DFT results

Crystal & Space group & Case & measured & Theory & Remark & Ionization potential [eV] \\
\hline
WS2 & - & 2D sheet & - & DFT-PBEsol & - & 5.70 \\
orthorhombic ordered In0.6Ga0.4As0.8Sb0.2 (1 0 0) surface & Imm2 & 8.5 Å thick film & - & DFT (r2SCAN) & - & 4.95 \\
trigonal InBPAs (11-20) surface & P3m1 & 3.7 Å thick film & - & DFT-PBEsol & - & 5.39 \\
monoclinic ZnSnO3 (1 0 0) surface & C2/m & 12.6 Å thick film & - & PBE+D3 & - & 6.12 \\
BaAl2Te4 & I422 & (100) surface, 8.5 Å film & - & DFT-PBEsol & - & 5.49 \\
monoclinic ordered Sn0.5Ge0.5S0.25Se0.75 & Pm & 2D sheet, 1L & - & PW91 & doubtful & 4.13 \\
HfSn2S4Se2 & - & 2D sheet & - & DFT-PBE & doubtful & 6.40 \\
MgI2 & - & 2D sheet & - & DFT-PBEsol & - & 6.39 \\
ordered PdPtTe1.5Se0.5S2 & - & 2D sheet & - & RPBE & doubtful & 4.75 \\
zircon-type LaVO4 (1 1 0) surface & - & 10.5 Å thick film & - & hybrid DFT (HSE06) & - & 8.17 \\
Si-I (0 0 1) surface & - & H-passivated thin film, t = 17.8 Å & - & optB86b-vdW & - & 5.00 \\
t-ZrO2 (1 0 0) surface & - & 5.4 Å thick film & - & DFT-PBE & - & 4.83 \\
ScCl3 & R-3 & sheet, 4 layers & - & PBE+D3(BJ) & - & 8.05 \\
orthorhombic In3P2As (0 1 0) surface & Imm2 & 18.9 Å thick film & - & HSE06@PBE & - & 5.38 \\
tetragonal Ca3CdO4 (1 1 0) surface & P4/mmm & 4.8 Å thick film & - & DFT (r2SCAN) & - & 4.21 \\
monoclinic ordered Al0.75Ga0.25P (0 1 0) surface & Cm & 5.8 Å thick film & - & DFT-PBEsol & - & 5.75 \\
rhombohedral ordered In0.5Al0.5As0.5Sb0.5 (11-20) surface & R3m & 4.4 Å thick film & - & DFT-PBEsol & - & 5.11 \\
Sc2AlN3 & C2/c & (010) surface, 13.9 Å film & - & RPBE & - & 3.58 \\
α-TiNBr & Pmmn & sheet, 1 layer & - & r2SCAN+rVV10 & - & 6.55 \\
α-SnO & P4/nmm & sheet, 2 layers & SnO (P4/nmm): ionisation energy = 4.65 eV (film, p-type, measured in air, photoelectron spectroscopy in air) & optB88-vdW & - & 4.59 \\
tetragonal NaZnP (1 0 0) surface & P4/nmm & 8.0 Å thick film & - & PBE+D3 & - & 3.36 \\
strontianite (SrCO3) & Pnma & (0 0 1) surface plane, 17.0 Å thick film & - & DFT-PBE & - & 4.49 \\
anatase TiO2 (1 1 0) surface & - & 8.0 Å thick film & TiO2 (anatase, I41/amd): ionisation energy = 7.3 eV (valence band maximum relative to vacuum) & DFT-PBE & - & 6.92 \\
PbSnS2 & - & 2D sheet & - & DFT-PBE & doubtful & 4.13 \\
orthorhombic Ga3PAs2 (1 0 0) surface & Imm2 & 4.0 Å thick film & - & HSE06@PBE & - & 5.73 \\
orthorhombic NaCdSb (0 1 0) surface & Pnma & 4.7 Å thick film & - & DFT (r2SCAN) & - & 3.94 \\
CsRbPtCl6 & F-43m & (110) surface, 3.7 Å film & - & DFT-PBEsol & - & 6.45 \\
orthorhombic Cd2ZnS2Se (0 1 0) surface & Imm2 & 6.2 Å thick film & - & DFT-PBE & - & 5.66 \\
orthorhombic Ga2AlP3 (1 0 0) surface & Imm2 & 7.7 Å thick film & - & DFT-PBEsol & - & 5.50 \\
zinc-blende GaSb (1 1 0) surface & - & 17.1 Å thick film & ionisation energy = 4.76 eV (single crystal, (110) face, photoelectric threshold) & DFT (LDA) & - & 4.63 \\
Ga6Te4SeS & - & 2D sheet & - & DFT-PBEsol & - & 5.23 \\
TlGaSSe & - & 2D sheet & - & PBE+D3(BJ) & doubtful & 5.24 \\